Calculated properties

HSE predicts that Te substituting for Mg in calcium titanate-type MgAl2O4 (substituted fraction x = 1/6) has a calculated widest gap near the Fermi level of 3.326 eV and a calculated gap between filled and empty levels of 3.326 eV. rVV10 gives Lu substituting for Bi in rhombohedral Bi2Se3 (space group R-3m, no. 166) (substituted fraction x = 1/14) a calculated widest gap near the Fermi level of 0.484 eV and a calculated gap between filled and empty levels of 0.484 eV. As measured, undoped Bi2Se3 (tetradymite type, R-3m) has a band gap of 0.28 eV. HSE gives Sc2In3GaN6 (space group C2/m) (remark: doubtful: the cell's symmetry or starting geometry may have kept it from a lower structure) a calculated widest gap near the Fermi level of 1.484 eV and a calculated gap between filled and empty levels of 1.484 eV. DD-PBE0 gives Bi substituting for Te (next to 3 Ca, 1 Pb and 2 Sr) in SrCa2PbTe4 (space group P2/m, no. 10) (substituted fraction x = 1/16) (remark: doubtful: the k-mesh, or the interpolation on it, may be too coarse) a calculated widest gap near the Fermi level of 1.604 eV and a largest spin moment on one atom of 0.294 μB. TPSS gives a neutral In vacancy in ScInAl2N4 (space group P3m1) (32-atom cell) a calculated widest gap near the Fermi level of 0.512 eV and a calculated gap between filled and empty levels of 0.179 eV. HSE gives a neutral Te vacancy (site 3 of 4) in Zn3Al2Te6 (space group R3) (33-atom cell) a calculated widest gap near the Fermi level of 1.663 eV and a calculated gap between filled and empty levels of 1.663 eV. v2-sregTM gives 2H-ScCuO2 (space group P63/mmc, no. 194) a calculated widest gap near the Fermi level of 2.383 eV and a calculated gap between filled and empty levels of 2.383 eV. Experimentally, ScCuO2 (phase not stated) has an optical gap of 3.3 eV. HSE gives Cl substituting for S (site 2 of 3) in Ag2BiInS4 (space group Pmn21) (6.25% Cl) a calculated widest gap near the Fermi level of 1.032 eV and a calculated gap between filled and empty levels of 0.000 eV. HISS predicts that C substituting for O (next to 3 Al and 1 Ti) in beta-Al2TiO5 (substituted fraction x = 1/30) has a calculated widest gap near the Fermi level of 3.734 eV, a calculated gap between filled and empty levels of 3.734 eV, a net spin moment of the cell of 2 μB and a largest spin moment on one atom of 1.041 μB. HSE gives Ba2ScFeO6 (space group Fm-3m) (remark: not the ground state) a calculated widest gap near the Fermi level of 1.707 eV, a calculated gap between filled and empty levels of 1.707 eV and a largest spin moment on one atom of 2.767 μB. HISS gives a neutral vacant P site in argyrodite Li6PO5Br (simulation box of 52 atoms) a calculated widest gap near the Fermi level of 3.492 eV, a calculated gap between filled and empty levels of 0.000 eV, a net spin moment of the cell of 5 μB and a largest spin moment on one atom of 1.186 μB. HSE gives a neutral vacant O site (4-fold site) in Ac2O3 (space group P-3m1, no. 164) (simulation box of 30 atoms) a calculated widest gap near the Fermi level of 3.287 eV and a calculated gap between filled and empty levels of 1.236 eV.